Simulation summary

Compound; Case; Functional; Remark; Result
clean (001) surface of C54-type TiSi2; "reaction Ru(dmpd)2 → Ru(dmpd)* + dmpd* (with further changes of bonds; Ru(dmpd)2 = bis(2,4-dimethylpentadienyl)ruthenium), surface cell area 1.57 nm²"; optB88-vdW//r2SCAN+rVV10; "r2SCAN+rVV10 missed its lab check on barriers; a higher saddle may lie on the way; other bonds change too; the saddle may be that of another motion; the slab has a lower form"; E_TS relative to the separated reactants -1.92 eV
gas-phase fragmentation of the TeCl(SH)⁻ anion to Te(SH)⁻ and atomic chlorine; -; ωB97M-V//ωB97X-D3(BJ); not checked against measurements; D(0 K) 2.56 eV